LDA predicts that a (100)-oriented IrCo7Ni2 surface [C2/m, monoclinic] (18.7 Å slab) has a DOS near EF (about ±0.2 eV) of 1.367 states/eV per atom, a spin polarization around the Fermi energy of -48.63 % and a maximum atom-resolved spin moment of 1.787 Bohr magnetons.